Simulation summary

Pm-3m Sc3InN(100) on Fm-3m CaS(100) by r2SCAN+rVV10 with HSE06 band edges (remark: this method failed a lab check: a barrier's change between two metals on one substrate) => barrier height ΦBn 0.16 eV, barrier height ΦBp 3.23 eV
FeCo2Al on 3C-SiC(110) by r2SCAN with HSE06 band edges (remark: this method failed its lab check) => barrier height ΦBn 0.76 eV, barrier height ΦBp 1.47 eV
PdCoO2 on GaN(0001) by r2SCAN with HSE06 band edges (remark: this method failed its lab check) => barrier height ΦBn 0.75 eV, barrier height ΦBp 2.40 eV
Ti2Pd3 on 3C-SiC(001) by r2SCAN with HSE06 band edges (remark: this method failed its lab check) => barrier height ΦBn 0.68 eV, barrier height ΦBp 1.55 eV